First-principles data

* TaAgAu$_{2}$ in No. 160: r2SCAN meta-GGA mean Bader basin volume (Ta) 15.2 Å³, mean Bader basin volume (Ag) 16.9 Å³, mean Bader basin volume (Au) 19.1 Å³
* YZr$_{3}$Zn$_{4}$ in No. 166: r2SCAN meta-GGA mean Bader basin volume (Y) 15.7 Å³, mean Bader basin volume (Zr) 17.8 Å³, mean Bader basin volume (Zn) 21.3 Å³
* La$_{2}$Ru$_{2}$Cu in No. 15: r2SCAN meta-GGA mean Bader basin volume (La) 21.9 Å³, mean Bader basin volume (Ru) 22.1 Å³, mean Bader basin volume (Cu) 17.9 Å³
* CsK$_{2}$TcBr$_{8}$ in No. 10: r2SCAN+rVV10 mean Bader basin volume (Cs) 38.6 Å³, mean Bader basin volume (K) 20.6 Å³, mean Bader basin volume (Tc) 13.8 Å³, mean Bader basin volume (Br) 35.9 Å³
* YNiO$_{3}$ (yttrium nickelate) in No. 167: r2SCAN+U mean Bader basin volume (Y) 12.2 Å³, mean Bader basin volume (Ni) 7.1 Å³, mean Bader basin volume (O) 11.1 Å³
* ScFePt$_{2}$ in No. 123: r2SCAN meta-GGA mean Bader basin volume (Sc) 9.2 Å³, mean Bader basin volume (Fe) 11.7 Å³, mean Bader basin volume (Pt) 20.3 Å³
* La$_{4}$ZnN$_{2}$ in No. 63: r2SCAN meta-GGA mean Bader basin volume (La) 24.9 Å³, mean Bader basin volume (Zn) 32.5 Å³, mean Bader basin volume (N) 17.1 Å³
* BaSr$_{2}$GaO in No. 123: r2SCAN+rVV10 mean Bader basin volume (Ba) 29.1 Å³, mean Bader basin volume (Sr) 21.7 Å³, mean Bader basin volume (Ga) 52.1 Å³, mean Bader basin volume (O) 16.4 Å³
* Mg$_{2}$FeIrO$_{6}$ in No. 146: r2SCAN+U mean Bader basin volume (Mg) 4.6 Å³, mean Bader basin volume (Fe) 7.8 Å³, mean Bader basin volume (Ir) 11.4 Å³, mean Bader basin volume (O) 12.5 Å³
* LiPO$_{2}$F$_{2}$ (lithium difluorophosphate) in No. 15: r2SCAN meta-GGA mean Bader basin volume (Li) 3.1 Å³, mean Bader basin volume (P) 2.9 Å³, mean Bader basin volume (O) 20.0 Å³, mean Bader basin volume (F) 17.4 Å³
* Ni9Sn2Ge in P4/mmm: r2SCAN meta-GGA mean Bader basin volume (Ni) 11.4 Å³, mean Bader basin volume (Sn) 14.6 Å³, mean Bader basin volume (Ge) 12.6 Å³
* Na$_{6}$NpO$_{6}$ in No. 148: r2SCAN+U mean Bader basin volume (Na) 8.8 Å³, mean Bader basin volume (Np) 14.2 Å³, mean Bader basin volume (O) 18.1 Å³
* Cu$_{2}$TaGe in No. 123: r2SCAN meta-GGA mean Bader basin volume (Cu) 12.7 Å³, mean Bader basin volume (Ta) 14.2 Å³, mean Bader basin volume (Ge) 16.2 Å³
* CuGa$_{2}$O$_{4}$ (copper(II) gallate) in No. 91: r2SCAN+U mean Bader basin volume (Cu) 8.5 Å³, mean Bader basin volume (Ga) 7.8 Å³, mean Bader basin volume (O) 11.8 Å³
* IO$_{2}$F (iodyl fluoride) in No. 19: r2SCAN+rVV10 mean Bader basin volume (I) 14.3 Å³, mean Bader basin volume (O) 14.3 Å³, mean Bader basin volume (F) 14.0 Å³
* ordered Sr$_{0.5}$Ca$_{0.5}$PdAl$_{2}$ in No. 38: r2SCAN meta-GGA mean Bader basin volume (Sr) 19.5 Å³, mean Bader basin volume (Ca) 15.3 Å³, mean Bader basin volume (Pd) 34.0 Å³, mean Bader basin volume (Al) 17.0 Å³
* Ca$_{2}$NiO$_{4}$ in No. 139: r2SCAN+U mean Bader basin volume (Ca) 11.5 Å³, mean Bader basin volume (Ni) 6.5 Å³, mean Bader basin volume (O) 12.7 Å³
* RhPt in No. 141: r2SCAN meta-GGA mean Bader basin volume (Rh) 13.5 Å³, mean Bader basin volume (Pt) 15.5 Å³
* Y$_{3}$Co$_{3}$Ru in No. 63: r2SCAN meta-GGA mean Bader basin volume (Y) 16.5 Å³, mean Bader basin volume (Co) 19.7 Å³, mean Bader basin volume (Ru) 24.7 Å³
* Au$_{2}$TiAl in No. 123: r2SCAN meta-GGA mean Bader basin volume (Au) 24.0 Å³, mean Bader basin volume (Ti) 11.0 Å³, mean Bader basin volume (Al) 6.9 Å³
* NaMg$_{2}$(SeO$_{3}$)$_{2}$(OH) in No. 62: r2SCAN meta-GGA mean Bader basin volume (Na) 8.9 Å³, mean Bader basin volume (Mg) 4.7 Å³, mean Bader basin volume (H) 3.0 Å³, mean Bader basin volume (Se) 16.1 Å³, mean Bader basin volume (O) 16.0 Å³
* Ag3In2Ga5 in C2/c: r2SCAN meta-GGA mean Bader basin volume (Ag) 20.2 Å³, mean Bader basin volume (In) 23.1 Å³, mean Bader basin volume (Ga) 17.9 Å³
* VMoB$_{2}$ in No. 38: r2SCAN meta-GGA mean Bader basin volume (V) 8.7 Å³, mean Bader basin volume (Mo) 12.9 Å³, mean Bader basin volume (B) 8.5 Å³
* KGdSiS$_{4}$ in No. 4: r2SCAN+rVV10 mean Bader basin volume (K) 21.4 Å³, mean Bader basin volume (Gd) 16.7 Å³, mean Bader basin volume (Si) 5.3 Å³, mean Bader basin volume (S) 31.8 Å³
* antiperovskite Ce$_{3}$InC: r2SCAN meta-GGA mean Bader basin volume (Ce) 23.7 Å³, mean Bader basin volume (In) 41.6 Å³, mean Bader basin volume (C) 15.8 Å³
* Tl$_{2}$CuHgBr$_{5}$ in No. 36: r2SCAN+rVV10 mean Bader basin volume (Tl) 29.9 Å³, mean Bader basin volume (Cu) 15.4 Å³, mean Bader basin volume (Hg) 21.5 Å³, mean Bader basin volume (Br) 33.2 Å³
* TlHg$_{2}$Br$_{5}$ in No. 63: r2SCAN+rVV10 mean Bader basin volume (Tl) 34.0 Å³, mean Bader basin volume (Hg) 22.2 Å³, mean Bader basin volume (Br) 34.7 Å³
* LuIrSn in No. 189: r2SCAN meta-GGA mean Bader basin volume (Lu) 14.2 Å³, mean Bader basin volume (Ir) 25.8 Å³, mean Bader basin volume (Sn) 20.6 Å³
* FeRuIr$_{2}$ in No. 123: r2SCAN meta-GGA mean Bader basin volume (Fe) 9.6 Å³, mean Bader basin volume (Ru) 12.7 Å³, mean Bader basin volume (Ir) 15.9 Å³
* Sr$_{2}$Pd$_{4}$AuAs$_{3}$ in No. 115: r2SCAN meta-GGA mean Bader basin volume (Sr) 18.3 Å³, mean Bader basin volume (Pd) 20.1 Å³, mean Bader basin volume (Au) 22.4 Å³, mean Bader basin volume (As) 21.1 Å³
* Ca$_{2}$Pd$_{2}$Al in No. 71: r2SCAN meta-GGA mean Bader basin volume (Ca) 14.7 Å³, mean Bader basin volume (Pd) 31.4 Å³, mean Bader basin volume (Al) 16.6 Å³
* LaAuIn5 in P4/mmm: r2SCAN meta-GGA mean Bader basin volume (La) 23.3 Å³, mean Bader basin volume (Au) 26.0 Å³, mean Bader basin volume (In) 26.0 Å³